compound, space group, method, result
Rb3Ho(BO3)2, P-3m1, r²SCAN, electron density of states mass 0.56 m_e; effective density of conduction states at 300 K 1.1e+19 per cm³; distance to the next conduction band 2.10 eV; hole mass 2.2 m_e; hole density of states mass 3.9 m_e; effective density of valence states at 300 K 1.9e+20 per cm³
RbTl2MoCl8, P2/m, r²SCAN+U+rVV10, electron density of states mass 3.1 m_e; effective density of conduction states at 300 K 1.4e+20 per cm³; distance to the next conduction band of its spin 0.21 eV; hole mass 1.8 m_e; hole density of states mass 3.7 m_e; effective density of valence states at 300 K 1.8e+20 per cm³
Cd(NH3)2S, C2/c, r²SCAN+rVV10, electron density of states mass 0.32 m_e; effective density of conduction states at 300 K 4.6e+18 per cm³; distance to the next conduction band 1.01 eV; hole mass 1.5 m_e; hole density of states mass 6.7 m_e; effective density of valence states at 300 K 4.3e+20 per cm³
La2YNpO8, P2/m, r²SCAN, electron density of states mass 9.3 m_e; effective density of conduction states at 300 K 7.1e+20 per cm³; distance to the next conduction band 0.53 eV; hole mass 1.7 m_e; hole density of states mass 3.2 m_e; effective density of valence states at 300 K 1.5e+20 per cm³
SmDy3S6, P21/m, r²SCAN, electron density of states mass 0.87 m_e; effective density of conduction states at 300 K 2e+19 per cm³; distance to the next conduction band 0.59 eV; hole mass 0.75 m_e; hole density of states mass 1.0 m_e; effective density of valence states at 300 K 2.6e+19 per cm³
PbSnCl6, R-3, r²SCAN+rVV10, electron density of states mass 3.5 m_e; effective density of conduction states at 300 K 1.7e+20 per cm³; distance to the next conduction band 2.00 eV; hole mass 2.8 m_e; hole density of states mass 9.9 m_e; effective density of valence states at 300 K 7.8e+20 per cm³
Sr2RhH7, C2/c, r²SCAN, electron density of states mass 1.9 m_e; effective density of conduction states at 300 K 6.4e+19 per cm³; distance to the next conduction band 0.22 eV; hole mass 3.5 m_e; hole density of states mass 4.1 m_e; effective density of valence states at 300 K 2.1e+20 per cm³
Cu3GaAl2Se6, C2, r²SCAN, electron density of states mass 0.14 m_e; effective density of conduction states at 300 K 1.4e+18 per cm³; distance to the next conduction band 0.86 eV; hole mass 0.86 m_e; hole density of states mass 0.93 m_e; effective density of valence states at 300 K 2.2e+19 per cm³
Y4Si2O7S3, I41/amd, r²SCAN, electron density of states mass 1.6 m_e; effective density of conduction states at 300 K 5.2e+19 per cm³; distance to the next conduction band 0.22 eV; hole mass 5.7 m_e; hole density of states mass 4.1 m_e; effective density of valence states at 300 K 2.1e+20 per cm³
C2H3AgN4, C2/c, r²SCAN+rVV10, electron density of states mass 1.8 m_e; effective density of conduction states at 300 K 6e+19 per cm³; distance to the next conduction band 0.58 eV; hole mass 2.9 m_e; hole density of states mass 6.9 m_e; effective density of valence states at 300 K 4.6e+20 per cm³
Ge4As2Te7, R-3m, r²SCAN+rVV10, electron density of states mass 1.1 m_e; effective density of conduction states at 300 K 2.9e+19 per cm³; distance to the next conduction band 0.00 eV; hole mass 0.13 m_e; hole density of states mass 0.19 m_e; effective density of valence states at 300 K 2e+18 per cm³
C2H14N2O6P2, P21/c, r²SCAN+rVV10, electron density of states mass 1.1 m_e; effective density of conduction states at 300 K 2.9e+19 per cm³; distance to the next conduction band 0.11 eV; hole mass 7.9 m_e; hole density of states mass 11 m_e; effective density of valence states at 300 K 9e+20 per cm³